Computed values

bare Al(111), surface Al atom (bonded to 9 Al, and to Zn of the adsorbate; 0.1 Å above the adsorbate-free surface's top heavy atom; one of 2 alike) beside intact adsorbed ZnEt2, coverage 0.91 per nm²; r2SCAN ΔSCF on r2SCAN+rVV10 geometries (remark: its lab check passed, but had no case like this; at best metastable, as a reacted form is lower); BE(Al 2p3/2) relative to the Fermi edge with single-line experimental calibration 72.72 eV; Al 2p3/2 chemical shift referenced to the substrate's own Al 2p3/2 line 0.06 eV; Al 2p3/2 BE shift from the substrate line (initial-state part only) 0.12 eV; final-state relaxation term in BE(Al 2p3/2) − BE(substrate Al 2p3/2) -0.06 eV